DFT results

With r2SCAN+rVV10, we obtain for the band of the wag of CH2 bonded to two C (one mode per cell) at the reacting site after the step O-H* + Si(nPr)Cl3 → O-Si(nPr)Cl2* + HCl on amorphous SiO2 surface carrying 4.1 × 10¹⁴ OH/cm² (1.5 nm² cell) (remark: one small patch, and a learned potential made the glass; the product may have lower forms) a contrib. of named motion to band of 64 %. With r2SCAN+rVV10, we obtain for the band of the scissor of NH2 bonded to Al (mixed with the scissor of NH2 bonded to Al and Mo; 5 modes per cell) at the reacting site after the step N-H* + MoO2Cl2 → N-MoO2Cl* + HCl on NH2/H-terminated AlN(10-10) (one NH2 on each surface Al, one H on each surface N) (0.9 nm² cell) (remark: the product may have lower forms) a contrib. of named motion to band of 77 %. Calculations on the band of the bend of OH bonded to two Hf (mixed with the Hf-O stretch of OH bonded to two Hf; the 5th highest in wavenumber of 5 such; one mode per cell) at the reacting site after the step (O)2HfCl2* + H2O → (O)2HfCl(OH)* + HCl (earlier: HfCl4 binds at O-H and loses Cl as HCl, then the grafted group loses Cl as HCl to another O-H) on hydroxylated monoclinic HfO2(-111) slab carrying 2.3 bridging and 2.3 terminal OH groups per square nanometer (1.3 nm² cell) with r2SCAN+rVV10 (remark: the product may have lower forms) yield a contrib. of named motion to band of 47 %. With r2SCAN+rVV10, we obtain for the band of the bend of NH bonded to two Si (the lower in wavenumber of 2 such; 2 modes per cell) at the reacting site before the step N-H* + MoF6 → N-MoF5* + HF on β-Si3N4(0001) with 6.0 NH2 and 6.0 NH per nm² (1.5 nm² cell) a contrib. of named motion to band of 76 %. With r2SCAN+rVV10, we obtain for the band of the scissor of CH2 bonded to two C (mixed with the antisymmetric deformation of CH3 bonded to C; one mode per cell) at the reacting site after the step Si-H* + Si(nPr)Cl3 → Si-Si(nPr)Cl2* + HCl on Si(100)-(2×1), with one H on each dimer atom (1.2 nm² cell) (remark: the product may have lower forms) a contrib. of named motion to band of 71 %. Calculations on the band of the rock of CH3 bonded to Si (mixed with the antisymmetric Si-C stretch of CH3 bonded to Si; the 3rd highest in wavenumber of 3 such; 2 modes per cell) at the reacting site after the step O-H* + SiMe3(NMe2) → O-SiMe3* + HNMe2 on hydroxylated MgO(111), with 13.1 bridging OH per nm² (0.9 nm² cell) with r2SCAN+rVV10 (remark: the product may have lower forms) yield a contrib. of named motion to band of 67 %. Calculations on the band of the rock of CH3 bonded to Si (mixed with the antisymmetric Si-C stretch of CH3 bonded to Si; the 3rd highest in wavenumber of 3 such; 2 modes per cell) at the reacting site after the step O-H* + SiMe3(NMe2) → O-SiMe3* + HNMe2 on 4H-SiC(0001), with one OH on each top Si atom (1.0 nm² cell) with r2SCAN+rVV10 (remark: an idealized termination; the product may have lower forms) yield a contrib. of named motion to band of 62 %. Calculations on the band of the rock of NH2 bonded to Si (mixed with the motion of the slab's own bonds; the higher in wavenumber of 2 such; one mode per cell) on amorphous Si2N2O surface carrying 1.7 × 10¹⁴ NH2, 3.4 × 10¹⁴ OH and 3.4 × 10¹⁴ NH per cm² (1.2 nm² cell) with r2SCAN+rVV10 (remark: one small patch, and a learned potential made the glass) yield a contrib. of named motion to band of 54 %. Calculations on the band of the bend of OH bonded to two Al (mixed with the bend of CH bonded to two C and Hf; the 2nd highest in wavenumber of 4 such; 2 modes per cell) at the reacting site after the step O-H* + Hf(MeCp)2Me(OMe) → O-Hf(MeCp)2(OMe)* + CH4 on hydroxylated α-Al2O3(0001), with 15.3 bridging OH per nm² (1.4 nm² cell) with r2SCAN+rVV10 (remark: the product may have lower forms) yield a contrib. of named motion to band of 62 %. Calculations on the band of the skeletal bend at Mo bonded to C, Cl and two O (mixed with the Mo-Cl stretch of Cl bonded to Mo; one mode per cell) at the reacting site after the step C-H* + MoO2Cl2 → C-MoO2Cl* + HCl on (111)-oriented diamond with hydrogen termination (one H per topmost C) (0.9 nm² cell) with r2SCAN+rVV10 (remark: the product may have lower forms; less sure, as it couples to atoms that were held) yield a contrib. of named motion to band of 79 %. Calculations on the band of the torsion of CH3 bonded to Ru and Si (2 modes per cell) at the reacting site before the step Cl* + SiMe3* → SiMe3Cl (earlier: SiMe3Cl dissociates at its bond to Cl) on Ru(0001) (clean) (1.0 nm² cell) with r2SCAN+rVV10 yield a contrib. of named motion to band of 50 %. With r2SCAN+rVV10, we obtain for the band of the bend of OH bonded to Ge (mixed with the rock of CH3 bonded to N; one mode per cell) at the reacting site after the step O-H* + Hf(NMe2)4 → O-Hf(NMe2)3* + HNMe2 on Ge(100)-(2×1):H,OH (one of each per dimer, OH at the same end of every dimer in a row) (1.3 nm² cell) (remark: the product may have lower forms) a contrib. of named motion to band of 61 %.